| Compound | Symmetry | Method | Result |
|---|---|---|---|
| tetragonal ScPd9Al2 | P4/mmm, no. 123 | r2SCAN | ρλ figure of merit along the worst transport axis 17.3 ×10⁻¹⁶ Ω m² |
| Zr2PdH2 | I4/mmm | r2SCAN | ρλ figure of merit along the worst transport axis 9.61 ×10⁻¹⁶ Ω m² |
| Co5Rh | C2/m | r2SCAN | ρλ figure of merit along the worst transport axis 7.60 ×10⁻¹⁶ Ω m²; degree of spin polarization of the current 35 % |
| orthorhombic Y2PdAu8 | Immm, no. 71 | r2SCAN | ρλ figure of merit along the worst transport axis 16.7 ×10⁻¹⁶ Ω m² |